DFT (r2SCAN) gives a neutral chromium-on-tellurium antisite defect (Cr(Te)) (next to 2 Cr and 1 V) in InCr3VTe8 [R3m] (26-site supercell) an average nearest-neighbor outward relaxation at the defect site of 0.194 Å and a maximum displacement of a host atom from its unrelaxed position of 0.297 Å. DFT (PBEsol) predicts that Cd4HgSeTe4 [I-4] (remark: doubtful: the gap is so narrow that the bands may be inverted) has a hole effective mass mh* harmonically averaged over directions of 0.081 m₀. BEEF-vdW predicts that Cs2TaF2Br4 [C2/m] (remark: doubtful: it includes the strain energy of another functional's geometry) has a formation enthalpy of -2.08 eV atom⁻¹. DFT (r2SCAN) gives iridium incorporated on the cobalt sublattice (Ir(Co)) in ScHfRuCo [F-43m] (1 out of 8) a spin polarization ratio near the Fermi energy of 24.05 % and a maximum local spin moment of 1.108 μB. r²SCAN+rVV10 gives τ-manganese aluminum [P4/mmm] a density of states within about 0.4 eV of the Fermi energy of 0.515 states/eV per atom, a spin polarization ratio near the Fermi energy of -41.31 % and a maximum local spin moment of 2.830 μB. Experiment gives MnAl (τ, P4/mmm) an ordered moment of 1.94 μB (for Mn). PET-MAD-S 1.6 (machine-learned potential) gives Ba2Mg2Au2Si3Ge [C2] a formation enthalpy of -0.53 eV atom⁻¹. DFT (r2SCAN) predicts that Ge substituting for Sb in Zn3SbI3 [Pm] (1 in 4) has a ΔE_sub of 1.24 eV. DFT (LDA) predicts that cubic perovskite SrFeO3 [Pm-3m] has a density of states within about 0.4 eV of the Fermi energy of 0.247 states/eV per atom, a spin polarization ratio near the Fermi energy of -31.04 % and a maximum local spin moment of 2.623 μB. Experimentally, it has an ordered moment of 2.7 μB (cubic perovskite, for Fe, 77 K, stoichiometric, helical order). DFT (PBEsol) predicts that potassium incorporated on the barium sublattice (K(Ba)) in BaMnCO3F2 [P63/m] (1 out of 6) has a ΔE_sub of 2.67 eV. DFT (r2SCAN) gives AgAuCu2In8 [I4/mmm] a D_calc of 8.389 g/cm3, an average nearest-neighbour interatomic distance of 2.752 Å, a unit-cell edge length a of 6.385 Å, a c-axis lattice parameter of 13.11 Å, an average distance from Au to its 8 nearest neighbors of 2.851 Å and an average distance from Ag to its 8 nearest neighbors of 2.847 Å. MS-PBEl gives Hf5S2Se6Te2 [P3m1] a density of states within about 0.4 eV of the Fermi energy of 0.193 states/eV per atom. DFT (r2SCAN) predicts that Mn3Fe4Co2Ni [Pmmm] has a theoretical VBM–CBM gap of 0.00 eV. hybrid DFT (HSE06) gives the ScHfAg(001) surface [Pnma] (12.1-Å-thick slab) (remark: doubtful: it includes the strain energy of another functional's geometry) a surface energy of 2.18 J/m^2. PET-OMAD-S (machine-learned potential) gives Sr4CaS5 [I4/mmm] (remark: without LO-TO splitting) a highest Γ-point phonon frequency of 289 cm-1. DFT (PBEsol) predicts that the YCuP(110) surface [I41md] (4.1-Å-thick slab) has a density of states within about 0.2 eV of the Fermi energy of 0.598 states/eV per atom. optB88-vdW predicts that niobium incorporated on the hafnium sublattice (Nb(Hf)) in hafnium tritelluride (HfTe3) [P21/m] (1 out of 8) (remark: doubtful: it includes the strain energy of another functional's geometry) has a ΔE_sub of 1.27 eV. DFT (PBEsol) predicts that zinc incorporated on the cobalt sublattice (Zn(Co)) (next to 11 Co and 1 Ga) in Co8Ga [I4/mmm] (doped with 4.17% zinc) has a density of states within about 0.4 eV of the Fermi energy of 1.074 states/eV per atom, a spin polarization ratio near the Fermi energy of -53.64 %, a total spin magnetic moment of the cell of 33.18 μB and a maximum local spin moment of 1.530 μB. DFT (r2SCAN) predicts that the (10-10) surface of CaMgAu2 [R-3m] (9.4 Å film) has a surface energy of 0.88 J/m^2. hybrid DFT (HSE06) gives antimony incorporated on the phosphorus sublattice (Sb(P)) in K3BP2 [C2/c] (1 out of 8) a theoretical largest Eg near the Fermi energy of 2.269 eV and a theoretical E_LUMO − E_HOMO of 2.269 eV. DFT (r2SCAN) predicts that a neutral Ga-on-P antisite (site 2 of 6) in Ga7P6Sb [R3m] (42-atom cell, from the pure elements) has a ΔEf of 2.46 eV. TASK gives a neutral Al interstitial in InGa5Al2N8 [P-4m2] (32-atom cell) a theoretical largest Eg near the Fermi energy of 1.785 eV and a theoretical E_LUMO − E_HOMO of 0.000 eV. DFT (r2SCAN) predicts that a film with its surfaces parallel to the (101) planes of Ti3MoCo2 (t_film ≈ 9 Å, surface ∥ parent {310}_cubic, outermost Co → Rh) has a density of states within about 0.2 eV of the Fermi energy of 0.698 states/eV per atom, a spin polarization ratio near the Fermi energy of 35.05 % and a maximum local spin moment of 1.396 μB. hybrid DFT (HSE06) gives Hf2Zr4Nb2CN7 [Cm] (two solute atoms far from each other) a density of states within about 0.4 eV of the Fermi energy of 0.299 states/eV per atom. HSEsol gives Cd substituting for Mg (site 2 of 5) in Mg14InSn [P4/mmm] (1 in 28) a density of states within about 0.4 eV of the Fermi energy of 0.345 states/eV per atom.